DFT results

## Cu2Al2SSe3 [C2, #5], Co dopant on a Cu site (Co_Cu), 12.5% Co-doped
PBEsol results
net spin moment of the cell: 2 μB
largest spin moment on one atom: 1.623 μB

## orthorhombic CaTiO3 [Pnma, #62], Bi dopant on a Ca site (Bi_Ca), 12.5% Bi-doped
r²SCAN+rVV10 results
remark: doubtful
net spin moment of the cell: 0.420 μB
largest spin moment on one atom: 0.051 μB

## Sr2FeO3F [I4mm, #107], Ru dopant on a Fe site (Ru_Fe), 1 out of 4
PBEsol results
net spin moment of the cell: 4 μB
largest spin moment on one atom: 3.341 μB

## VSnS4 [Imma], neutral Sn vacancy, 36-atom cell
HSE06 results
net spin moment of the cell: 2.715 μB
largest spin moment on one atom: 1.091 μB